Computed values

Gd₇Ti₈O₂₆ (P1, no. 1) | r²SCAN+U (remark: without LO-TO splitting) | highest Γ-point phonon frequency 817 cm⁻¹
Bi₂Si₃O₉ (P6₃/m, no. 176) | r²SCANh | high-frequency dielectric constant ε_∞ 3.28 | lowest zone-center optical phonon frequency 64 cm⁻¹ | highest zone-centre vibrational frequency including the LO shift 1118 cm⁻¹
Ba₃AlO₅ (I4/mcm, no. 140) | r2SCAN | largest atomic magnetic moment 0.43 Bohr magnetons | magnetization 0.08 T | magnitude of the spin polarization at the Fermi level 100 % | E(lowest non-FM order) − E(FM) 16 meV per magnetic atom
LaThPb₆ (P4/mmm, no. 123) | r2SCAN | ΔH_f -0.43 eV atom⁻¹
cubic BaSnO₃ (Pm-3m, no. 221) | a fit to the RPA's screening (on r²SCAN's bands) | inverse screening length μ 1.44 Å⁻¹
NiTi₆N₄ (Cmcm, no. 63) | r2SCAN | ΔH_f -1.57 eV atom⁻¹
Cs₂SnF₆ (P-3m1, no. 164) | HSE06 | magnetic moment 0.00 μ_B/atom
GeSeS (I2₁2₁2₁, no. 24), temperature: 300 | r²SCAN+rVV10 | lattice thermal conductivity along the c axis at 300 K (BTE, r2SCAN) 5.54 W/(m·K)